{"compound": "bilayer of WSSe (Se-W-S from the bottom) on MoSSe (S-Mo-Se from the bottom) in AbA BcB stacking", "system": "bottom-up stacking notation, uppercase anions, strained into a commensurate 1×1 cell", "method": "rev-vdW-DF2", "remark": "not checked against measurements", "calculated band gap [eV]": 1.30}